Simulation summary

compound & space group & case & functional & remark & result \\
\hline
Ga4AlSb2As3 & R3m & - & PET-OMat-S (machine-learned potential) & - & bulk modulus B$_{0}$ 52 GPa \\
Nb$_{2}$MoAl & Ama2, #40 & - & PET-MAD-S 1.6 (machine-learned potential) & doubtful: the cell is unstable against strain in DFT & bulk modulus B$_{0}$ 159 GPa \\
CaMgBiCl & R$\bar{3}$m, #166 & - & vdW-DF3-opt1 & - & cell volume per atom 27.5 A^3/atom \\
Ga$_{2}$Al$_{2}$BAs$_{5}$ & R3m, #160 & +1.5% biaxial strain in the (10-10) plane & PET-OMat-S+D3(BJ) (machine-learned potential) & - & cell volume per atom 21.4 A^3/atom \\